First-principles data

With hybrid DFT (HSE06), we obtain for Al3Cu2Y in P6/mmm, no. 191 a density of states within about 0.4 eV of the Fermi level of 0.225 states/eV per atom.
Calculations on IrCs3H6 in Fm-3m, no. 225 with DFT-PBEsol yield a volume of 18.0 Å³ per atom.
Calculations on the GdKS2(11-20) surface in R-3m, no. 166 (film 4.0 angstroms in thickness) with DFT (r2SCAN) yield a magnetic moment of 1.75 μB per atom.
With DFT (LDA), we obtain for the Mo2Nb2Zr(001) surface in Cmcm, no. 63 (film 7.0 angstroms in thickness) a work function of 4.40 eV.
Calculations on a neutral Ge vacancy in Ca3Ga2Ge2 in Immm (35-atom cell) with DFT (r2SCAN) yield a density of states within about 0.4 eV of the Fermi level of 0.324 states/eV per atom.
Calculations on a free-standing 2D crystal of Sn3Se3S with DFT-PBEsol yield an ionization energy of 4.97 eV.
With WC, we obtain for Fe2CrV in F-43m, no. 216 (remark: doubtful: it includes the strain energy of another functional's geometry) a formation energy of -0.03 eV per atom.
With DFT (r2SCAN), we obtain for the TaCuSrS4(010) surface in P2_1/m, no. 11 (film 8.3 angstroms in thickness) an electron affinity of 3.64 eV.
With DFT (r2SCAN), we obtain for a neutral V_Sc center in Ir4ScY3 in P4/mmm, no. 123 (32-atom supercell, elemental reference states) (remark: doubtful) a formation energy of 4.89 eV.
With vdW-DF3-opt1, we obtain for the Al4CuMo(101) surface in P4/mmm, no. 123 (film 13.5 angstroms in thickness) (remark: doubtful: the cells may differ in a second way, such as a distortion that only some of them made, so their differences needn't come from the stated change) a density of states within about 0.2 eV of the Fermi level of 0.530 states/eV per atom.
With rVV10, we obtain for a sheet of MnSeTe in P3m1 (1 layer) a mean distance to the nearest neighbour of 2.569 Å, a height between the outermost atoms of 3.029 Å and a lattice constant a of 3.657 Å.
With SCAN+rVV10, we obtain for the NiCoMo2(100) surface in I4/mmm, no. 139 (film 3.7 angstroms in thickness) (remark: doubtful) a work function of 4.31 eV.
Calculations on a neutral Ca vacancy in Ca2IrO4 in Cmmm (28-atom cell, from the pure elements) with hybrid DFT (HSE06) (remark: doubtful: it includes the strain energy of another functional's geometry) yield a formation energy of 6.80 eV.
With DFT (r2SCAN), we obtain for the (110) surface of Hf4CuZn3 in P4/mmm (9.1 Å film) a surface energy of 1.92 J/m².
Calculations on Bi2Pb2S5 in P-3m1, no. 164 with rev-vdW-DF2 yield a formation energy of -0.56 eV per atom.
Calculations on K2GeCl6 in I4/m, no. 87 with hybrid DFT (HSE06) yield a calculated gap between filled and empty levels of 3.394 eV.